Computed values

Q: What does GFN1-xTB (tight binding) give for In2Ga3AlP6 (P3m1, no. 156)?
A: The elastic constant C44 is 26.31 GPa.

Q: What does PET-OMat-S (machine-learned potential) give for GaAl4N5 (R3m, no. 160)?
A: The elastic constant C44 is 104.2 GPa, the Poisson's ratio (Hill average) is 0.234, the Vickers hardness (empirical estimate) is 18.21 GPa, the longitudinal speed of sound in a polycrystal is 9.578 km/s, the transverse speed of sound in a polycrystal is 5.647 km/s and the elastic Debye temperature is 840.9 K.

Task: estimate the PBE result for wurtzite InSb (P6_3mc, no. 186) (remark: doubtful).
Answer: elastic constant C44 15.39 GPa, Poisson's ratio (Hill average) 0.290, Vickers hardness (empirical estimate) 2.709 GPa, longitudinal speed of sound in a polycrystal 3.356 km/s, transverse speed of sound in a polycrystal 1.826 km/s and elastic Debye temperature 182.8 K
In experiments on InSb (F-43m), the microindentation hardness is 220 kgf/mm², the longitudinal speed of sound is 3.4 km/s, the transverse speed of sound is 1.91 km/s (293 K) and the Debye temperature is 203 K (referred to 0 K). In experiments on InSb (sphalerite, F-43m), the Poisson's ratio is 0.27.

Q: What does PET-OMAD-S (machine-learned potential) give for ScGaAl2N4 (P-42m, no. 111)?
A: The elastic constant C44 is 99.87 GPa.